| crystal | symmetry | case | theory | remark | surface energy [J/m2] |
|---|---|---|---|---|---|
| HfZr3CN3 | P4mm | (110) slab, d_slab = 11.4 Å | rev-vdW-DF2 | doubtful: it includes the strain energy of another functional's geometry | 1.83 |
| CaZn2Si2 | I4/mmm | (100) slab, d_slab = 8.3 Å | HSE | doubtful: it includes the strain energy of another functional's geometry | 0.88 |
| Hf3Ti3Ge2Si | P-62m | (10-10) slab, d_slab = 6.0 Å | r²SCAN | - | 2.37 |
| KBiO2 | C2/c | (100) surface, 6.4 Å film | TPSS | doubtful: it includes the strain energy of another functional's geometry | 0.39 |
| RbRuF6 | R-3m | (11-20) surface, 11.7 Å film | SevenNet-0 (machine-learned potential) | - | 0.09 |
| Pt8Ag | P-31m | (0001) surface, 13.6 Å film | HSE | doubtful: it includes the strain energy of another functional's geometry | 1.54 |
| MgCd2Te3 | Cmc21 | (110) slab, d_slab = 13.5 Å | GGA-PBEsol | - | 0.27 |
| CsCl-type YbIr | - | (110) slab, d_slab = 13.9 Å | r²SCAN+SOC | doubtful: it includes the strain energy of another functional's geometry | 1.61 |
| MgHfZn | P4/nmm | (100) slab, d_slab = 4.8 Å | MACE-MPA-0 (machine-learned potential) | - | 1.29 |
| HfZrBi | Pnma | (100) slab, d_slab = 11.2 Å | r²SCAN | - | 1.73 |
| Zr3RuRh2 | P-3m1 | (10-10) slab, d_slab = 8.0 Å | HSE | doubtful: it includes the strain energy of another functional's geometry | 1.76 |
| Sr2Zr3O8 | C2/m | (110) slab, d_slab = 5.6 Å | GGA-PBEsol | - | 1.02 |